r2SCAN+rVV10 with HSE06 band edges predicts that Ba vacancy in Ba5Se4S [Immm] (site 2a at 0 0 0) (remark: further charges may be stable) has a no. of unpaired electrons for defect charge +4 of 0.00, a no. of unpaired electrons for defect charge +2 of 0.00, a no. of unpaired electrons for defect charge -1 of 1 and a no. of unpaired electrons for defect charge -2 of 0.00.

r2SCAN with HSE06 band edges predicts that the point defect Sn(Sb) in tetragonal Ti2FePtSb2 [I-42d] has a no. of unpaired electrons for defect charge 0 of 1 and a no. of unpaired electrons for defect charge -1 of 0.00.

r2SCAN with HSE06 band edges predicts that V on Cu's site in Cu2Ga2TeS3 [C2] has a no. of unpaired electrons for defect charge +2 of 2, a no. of unpaired electrons for defect charge +1 of 3 and a no. of unpaired electrons for defect charge -1 of 3.

r2SCAN with HSE06 band edges predicts that F on Se's site in Cu2GaAlSe4 [I-42m] has a no. of unpaired electrons for defect charge +1 of 0.00, a no. of unpaired electrons for defect charge 0 of 1 and a no. of unpaired electrons for defect charge -1 of 0.00.

r2SCAN with HSE06 band edges predicts that Eu on Bi's site in BiGaTeO6 [P312] (remark: further charges may be stable; Its formation energy is below zero at every Fermi level, so either the crystal takes up this defect in bulk, or a competing phase that would limit it isn't listed) has a no. of unpaired electrons for defect charge 0 of 6, a no. of unpaired electrons for defect charge -1 of 7 and a no. of unpaired electrons for defect charge -3 of 7.

r2SCAN with HSE06 band edges gives the point defect La(Ba) in hexagonal BaSi4O9 [P-6c2] a no. of unpaired electrons for defect charge +1 of 0.00 and a no. of unpaired electrons for defect charge 0 of 1.

r2SCAN+rVV10 with HSE06 band edges predicts that the point defect v(Te) in sulvanite Cu3NbTe4 has a no. of unpaired electrons for defect charge +1 of 1, a no. of unpaired electrons for defect charge 0 of 0.00 and a no. of unpaired electrons for defect charge -1 of 1.

r2SCAN with HSE06 band edges predicts that the point defect Y(i) in orthorhombic perovskite YScO3 has a no. of unpaired electrons for defect charge +3 of 0.00, a no. of unpaired electrons for defect charge +2 of 1, a no. of unpaired electrons for defect charge +1 of 0.00, a no. of unpaired electrons for defect charge -1 of 0.00 and a no. of unpaired electrons for defect charge -2 of 1.

r2SCAN with HSE06 band edges predicts that C on N's site in Ca3VN3 [Cmcm] (site 8g at 0.19 0.62 0.25) has a no. of unpaired electrons for defect charge 0 of 1 and a no. of unpaired electrons for defect charge -1 of 0.00.

r2SCAN with HSE06 band edges predicts that the point defect Li(Ca) in β-CaB4O7 (remark: further charges may be stable) has a no. of unpaired electrons for defect charge 0 of 1 and a no. of unpaired electrons for defect charge -1 of 0.00.

r2SCAN with HSE06 band edges predicts that the point defect v(Ba) in double perovskite Ba2InTaO6 (remark: further charges may be stable) has a no. of unpaired electrons for defect charge +2 of 0.00, a no. of unpaired electrons for defect charge -1 of 1 and a no. of unpaired electrons for defect charge -2 of 0.00.

r2SCAN with HSE06 band edges gives the point defect N(i) in CuAu-ordered Ga0.5Al0.5N a no. of unpaired electrons for defect charge +2 of 1, a no. of unpaired electrons for defect charge +1 of 2, a no. of unpaired electrons for defect charge 0 of 1 and a no. of unpaired electrons for defect charge -1 of 0.00.

r2SCAN+rVV10 with HSE06 band edges gives the point defect Eu(Pt) in 1T-PtS2 [P-3m1] a no. of unpaired electrons for defect charge 0 of 5 and a no. of unpaired electrons for defect charge -1 of 6.

r2SCAN with HSE06 band edges predicts that interstitial Au in ZnAu2F8 [P21/c] has a no. of unpaired electrons for defect charge +2 of 1, a no. of unpaired electrons for defect charge +1 of 0.00, a no. of unpaired electrons for defect charge 0 of 1 and a no. of unpaired electrons for defect charge -1 of 2.

r2SCAN+rVV10 with HSE06 band edges predicts that the point defect v(Bi) in orthorhombic Ba2MgBi2 [Cmc21] (Wyck. 4a, frac. coords. 0 0.44 0.79) has a no. of unpaired electrons for defect charge +2 of 1, a no. of unpaired electrons for defect charge +1 of 0.00 and a no. of unpaired electrons for defect charge 0 of 1.

r2SCAN with HSE06 band edges gives Al on Sn's site in Ca6SnO8 [Fm-3m] (remark: further charges may be stable) a no. of unpaired electrons for defect charge +1 of 0.00, a no. of unpaired electrons for defect charge 0 of 1 and a no. of unpaired electrons for defect charge -1 of 0.00.

r2SCAN with HSE06 band edges predicts that the point defect v(Ga) in cubic ordered Ga0.875Al0.125As [F-43m] (Wyck. 4a, frac. coords. 0 0 0) has a no. of unpaired electrons for defect charge -2 of 1 and a no. of unpaired electrons for defect charge -3 of 0.00.

r2SCAN with HSE06 band edges gives the point defect v(P) in cubic RhPSe [P213] (remark: further charges may be stable) a no. of unpaired electrons for defect charge +1 of 0.00, a no. of unpaired electrons for defect charge 0 of 1 and a no. of unpaired electrons for defect charge -1 of 0.00.

r2SCAN+rVV10 with HSE06 band edges predicts that the point defect C(O) in orthorhombic AgVO3·H2O [Pnma] (Wyckoff position 4c at (0.12, 0.25, 0.95)) has a no. of unpaired electrons for defect charge +2 of 0.00, a no. of unpaired electrons for defect charge +1 of 1, a no. of unpaired electrons for defect charge 0 of 2, a no. of unpaired electrons for defect charge -1 of 1 and a no. of unpaired electrons for defect charge -2 of 0.00.

r2SCAN with HSE06 band edges gives the point defect H(i) in triclinic Na2Ba2UO2S4 [P-1] a no. of unpaired electrons for defect charge +1 of 0.00 and a no. of unpaired electrons for defect charge 0 of 1.

r2SCAN with HSE06 band edges predicts that the point defect O(S) in cubic MgS [F-43m] has a no. of unpaired electrons for defect charge +1 of 1 and a no. of unpaired electrons for defect charge 0 of 0.00.

r2SCAN with HSE06 band edges gives the point defect N(O) in beta-PtO2 [Pnnm] a no. of unpaired electrons for defect charge +1 of 0.00, a no. of unpaired electrons for defect charge 0 of 1 and a no. of unpaired electrons for defect charge -1 of 0.00.

r2SCAN with HSE06 band edges gives S on F's site in SrAlF5 [P21/c] (site 4e at 0.22 0.61 0.85) (remark: further charges may be stable) a no. of unpaired electrons for defect charge +3 of 0.00, a no. of unpaired electrons for defect charge +2 of 1, a no. of unpaired electrons for defect charge +1 of 0.00, a no. of unpaired electrons for defect charge 0 of 1 and a no. of unpaired electrons for defect charge -1 of 0.00.

r2SCAN with HSE06 band edges predicts that the point defect N(O) in double perovskite Ca3WO6 (Wyck. 4e, frac. coords [0.26, 0.73, 0.43]) has a no. of unpaired electrons for defect charge +3 of 2, a no. of unpaired electrons for defect charge +2 of 1, a no. of unpaired electrons for defect charge +1 of 0.00 and a no. of unpaired electrons for defect charge -1 of 0.00.

r2SCAN with HSE06 band edges gives the point defect v(Mg) in orthorhombic Mg3Nb2O8 [Cmce] (Wyck. 8e, frac. coords [0.25, 0.13, 0.25]) a no. of unpaired electrons for defect charge +3 of 1, a no. of unpaired electrons for defect charge +2 of 0.00, a no. of unpaired electrons for defect charge +1 of 1, a no. of unpaired electrons for defect charge 0 of 0.00, a no. of unpaired electrons for defect charge -1 of 1 and a no. of unpaired electrons for defect charge -2 of 0.00.

r2SCAN with HSE06 band edges gives the point defect Sb(Te) in double perovskite Ca3TeO6 (remark: further charges may be stable) a no. of unpaired electrons for defect charge +1 of 0.00, a no. of unpaired electrons for defect charge 0 of 1 and a no. of unpaired electrons for defect charge -1 of 0.00.

r2SCAN with HSE06 band edges gives a vanadium dopant on an Y site in tetragonal YBi(PO4)2 [I-4m2] (remark: further charges may be stable) a no. of unpaired electrons for defect charge +2 of 0.00, a no. of unpaired electrons for defect charge +1 of 1, a no. of unpaired electrons for defect charge 0 of 2, a no. of unpaired electrons for defect charge -1 of 3 and a no. of unpaired electrons for defect charge -4 of 2.

r2SCAN with HSE06 band edges gives the point defect v(F) in monoclinic TmMoO4F [C2/m] (remark: further charges may be stable) a no. of unpaired electrons for defect charge +1 of 0.00 and a no. of unpaired electrons for defect charge 0 of 1.

r2SCAN+rVV10 with HSE06 band edges predicts that the point defect N(O) in tetragonal CsAgO [I4/mmm] has a no. of unpaired electrons for defect charge 0 of 1 and a no. of unpaired electrons for defect charge -1 of 0.00.

r2SCAN with HSE06 band edges predicts that the point defect v(Zn) in cubic ordered Cd0.75Zn0.25S [P-43m] (remark: further charges may be stable) has a no. of unpaired electrons for defect charge +4 of 0.00, a no. of unpaired electrons for defect charge +2 of 0.00, a no. of unpaired electrons for defect charge -1 of 1 and a no. of unpaired electrons for defect charge -2 of 0.00.

r2SCAN with HSE06 band edges predicts that the point defect Ba(In) in monoclinic BaIn2O4 [P21/m] (Wyck. 2e, frac. coords [0.35, 0.25, 0.87]) has a no. of unpaired electrons for defect charge +2 of 1, a no. of unpaired electrons for defect charge 0 of 1 and a no. of unpaired electrons for defect charge -1 of 0.00.

r2SCAN with HSE06 band edges gives the point defect Ca(i) in orthorhombic CaLu2O4 [Pnma] (remark: further charges may be stable) a no. of unpaired electrons for defect charge +2 of 0.00 and a no. of unpaired electrons for defect charge +1 of 1.